First-principles data

[HSE06] Ga₂B₅P₆Sb (space group R3m), neutral gallium on the boron site (site 1 of 5), 42-atom simulation cell: calculated widest DOS gap near the Fermi level E_F = 0.742 eV, calculated electronic gap between occupied and empty levels = 0.742 eV
[r2SCAN+rVV10] Li₂InGaSe₄ (space group I4̄): calculated widest DOS gap near the Fermi level E_F = 2.391 eV, calculated electronic gap between occupied and empty levels = 2.391 eV
[HSE06+SOC] KCu₂NbSe₄ (space group Pm), nickel at the copper position (site 2 of 2), sublattice concentration 1/8: calculated widest DOS gap near the Fermi level E_F = 2.526 eV, calculated electronic gap between occupied and empty levels = 2.526 eV, cell spin magnetic moment = 0.990 μB, maximum spin magnetic moment on a single atom = 0.943 μB, largest orbital moment magnitude on any atom = 0.227 μB
[HSE06] Ag₆SiSO₈ (space group I4₁/amd), sodium at the silver position (5-fold site), sublattice concentration 1/12 (remark: doubtful): calculated widest DOS gap near the Fermi level E_F = 1.315 eV
[r2SCAN] Lu₂ZnO₄ (space group C2/m), neutral lutetium self-interstitial, 28-atom simulation cell (remark: doubtful): calculated widest DOS gap near the Fermi level E_F = 0.861 eV
[r2SCAN] In₂GaP₃ (space group R3), silicon at the indium position (site 2 of 2), sublattice concentration 1/16: calculated widest DOS gap near the Fermi level E_F = 1.230 eV, calculated electronic gap between occupied and empty levels = 0.000 eV
[r2SCAN0] BaCa₂MgSi₂O₈ (space group P3̄), silver at the calcium position, sublattice concentration 1/6: calculated widest DOS gap near the Fermi level E_F = 5.034 eV, calculated electronic gap between occupied and empty levels = 2.027 eV, cell spin magnetic moment = 1 μB, maximum spin magnetic moment on a single atom = 0.538 μB
[DD-r2SCANH] Cd2SnO4 (space group Pbam), Pt substituting for Cd, 1 in 8: calculated widest DOS gap near the Fermi level E_F = 2.295 eV, calculated electronic gap between occupied and empty levels = 2.295 eV
[HSE06+D3(BJ)] SbAs3Te6 (space group P21/m), P substituting for As (site 1 of 3), 1 in 12: calculated widest DOS gap near the Fermi level E_F = 0.628 eV, calculated electronic gap between occupied and empty levels = 0.628 eV
[HSE06] MgV₂O₆ (magnesium metavanadate) (space group C2/m): calculated widest DOS gap near the Fermi level E_F = 4.104 eV, calculated electronic gap between occupied and empty levels = 4.104 eV
[DD-RSH-CAM] akimotoite (MgSiO3) (space group R-3): calculated widest DOS gap near the Fermi level E_F = 10.43 eV, calculated electronic gap between occupied and empty levels = 10.43 eV; vs experimental value: MgSiO3 (enstatite, Pbca): band gap = 8.8 eV (300 K, normal-incidence specular reflectance)
[HSE06] wurtz-stannite Cu₂CdSiS₄, niobium at the silicon position, sublattice concentration 1/4: calculated widest DOS gap near the Fermi level E_F = 1.275 eV, calculated electronic gap between occupied and empty levels = 1.275 eV, cell spin magnetic moment = 1 μB, maximum spin magnetic moment on a single atom = 0.631 μB; vs experimental value: undoped Cu2CdSiS4 (orthorhombic, Pmn21): band gap = 2.45 eV
[PBEsol] Ga₂AlAs₃ (space group Cc): calculated widest DOS gap near the Fermi level E_F = 0.912 eV, calculated electronic gap between occupied and empty levels = 0.912 eV
[WC] Cd₃ZnSn₂O₈ (space group Imm2), gallium at the tin position, sublattice concentration 1/4 (remark: doubtful: the run may have ended in a false, metastable or unconverged electronic or spin state): calculated widest DOS gap near the Fermi level E_F = 0.576 eV
[HSE06] CsLiCu₂Br₄ (space group I222), neutral cesium self-interstitial, 32-atom simulation cell: calculated widest DOS gap near the Fermi level E_F = 3.468 eV, calculated electronic gap between occupied and empty levels = 0.000 eV
[PBEsol+SOC] β-dialuminium titanium pentaoxide (space group Cmcm), nickel at the aluminum position, doped with 25% nickel (remark: doubtful): calculated widest DOS gap near the Fermi level E_F = 0.431 eV